First-principles data

HSE06 predicts that an N dangling bond (backed by two Si) with added H near the interface of SiO2 on Si3N4 (model 2) (1.2 Å into the amorphous Si3N4 from interface 2) (remark: one site in one model; one charge is only metastable; the glass itself may hold the carrier; a lower structure may be missing; this method missed its lab check) has a transition level above valence band of amorphous Si3N4 (+2/0) of -0.60 eV.